Computed values

Cd₃Mg₃SeTe₅ (Cm) by DFT-PBEsol → mean atomic volume 32.5 Å³ per atom